Simulation summary

When MgGa2SnN4 in Pc is calculated with HSE06 hybrid DFT, the calculated Eg (direct) is 2.59 eV and the calculated Eg (with SOC) is 2.58 eV.

We ran r2SCAN meta-GGA on monoclinic Lu8Y7FeO16(O2)8 in Cm, monoclinic and found that its crystal density is 7.29 g/cm³, its ΔE vs. competing phases is 46 meV/atom and its cohesive energy Ec is 6.39 eV atom⁻¹.

When orthorhombic RuPt2 in Immm, orthorhombic is calculated with r2SCAN meta-GGA, the crystal density is 18.41 g/cm³, the ΔE vs. competing phases is 46 meV/atom, the cohesive energy Ec is 5.86 eV atom⁻¹ and the density of states at the Fermi level is 1.24 per eV per atom.

We ran DFT (PBEsol) on Ti2HgN in P63/mmc and found that its net magnetization is 0.0 Bohr magnetons per atom.

We ran r2SCAN+rVV10 on magnesium in an interstitial position in trigonal Cd5TeSe4 in P3m1, trigonal (remark: with one Cd atom pushed out of its site) and found that its relaxation volume Ω_rel of an interstitial magnesium atom is 13.7 Å^3.

We ran r2SCAN meta-GGA on TaGa2 in Cmmm and found that its crystal density is 11.12 g/cm³, its ΔE vs. competing phases is 89 meV/atom, its cohesive energy Ec is 4.71 eV atom⁻¹ and its density of states at the Fermi level is 0.32 per eV per atom.

We ran HSE06 hybrid DFT on cubic CoSbTe in P2_13, cubic and found that its calculated electronic band gap is 0.8 eV.

When tetragonal Li3CuO3 in P4_2/mnm, tetragonal is calculated with r2SCAN+U, the elongation of the Wulff shape is 1, the equilibrium crystal shape (ECS) flatness is 1.82, the percentage area of the main crystallographic form in the equilibrium habit is 59 %, the weighted surface energy of the Wulff shape is 0.86 J/m² and the formation energy E_f of 5 nm NPs is -1.567 eV atom⁻¹.

We ran r2SCAN+U on orthorhombic Mg2CoV2O8 in Cmce, orthorhombic and found that its compression modulus is 124 GPa.

When tetragonal Ta3B2(1 1 0) in P4/mbm, tetragonal is calculated with r2SCAN meta-GGA, the E_surf is 3.6 J/m².

We ran r2SCAN meta-GGA on rhombohedral Y2AsS in R-3m, rhombohedral and found that its volume is 23 Å³ per atom.

We ran r2SCAN meta-GGA on CaNi2Sn in Pmma and found that its crystal density is 6.30 g/cm³, its ΔE vs. competing phases is 44 meV/atom, its cohesive energy Ec is 3.98 eV atom⁻¹ and its density of states at the Fermi level is 0.77 per eV per atom.